Calculated properties

Calculations on cubic Ti<sub>2</sub>MnAl (No. 216) (double counting: fixed, kelvin: 600) with PBEsol+DMFT at 600 K with a fixed double counting, paramagnetic yield a band gap of the paramagnetic state from DMFT of 0.0 eV, a largest dynamically screened local magnetic moment along a single axis in the paramagnetic phase (DMFT) of 1.1 μ_B and a maximum DMFT instantaneous local moment √⟨m_z²⟩ of 2.49 μ_B.

With PBEsol+DMFT at 1200 K with a fixed double counting, paramagnetic, we obtain for cubic MnCoPtAl (No. 216) (double counting: fixed, kelvin: 1200) a band gap of the paramagnetic state from DMFT of 0.0 eV, a largest dynamically screened local magnetic moment along a single axis in the paramagnetic phase (DMFT) of 3.6 μ_B and a maximum DMFT instantaneous local moment √⟨m_z²⟩ of 3.74 μ_B.

Calculations on cubic Mn<sub>3</sub>ZnC (No. 221) (double counting: fixed, kelvin: 600) with PBEsol+DMFT at 600 K with a fixed double counting, paramagnetic yield a band gap of the paramagnetic state from DMFT of 0.0 eV, a largest dynamically screened local magnetic moment along a single axis in the paramagnetic phase (DMFT) of 2.7 μ_B and a maximum DMFT instantaneous local moment √⟨m_z²⟩ of 3.09 μ_B.

Calculations on KMo2F7 (Fm-3m) (double counting: following, kelvin: 600) with PBEsol+DMFT at 600 K, paramagnetic yield a band gap of the paramagnetic state from DMFT of 3.6 eV, a largest dynamically screened local magnetic moment along a single axis in the paramagnetic phase (DMFT) of 2.9 μ_B and a maximum DMFT instantaneous local moment √⟨m_z²⟩ of 2.98 μ_B.